monoclinic HfO2, Si–Al defect pair (SiHf–AlHf), charge -1, C1 symmetry, local vibrational mode: the highest of 3
functional: r²SCAN
share of the mode's kinetic energy (on the defect's Si): 0.34
share of the mode's kinetic energy (on an O 1.65 Å from the defect's Si): 0.29
share of the mode's kinetic energy (on an O 1.66 Å from the defect's Si): 0.27

4H-SiC, P–C defect pair (PSi–CSi), 4H polytype, charge +1, C1 symmetry, local vibrational mode: the 4th highest of 7, mostly of atoms other than the defect's C and P, in a phonon gap
functional: r²SCAN
share of the mode's kinetic energy (on a C 1.82 Å from the defect's P): 0.02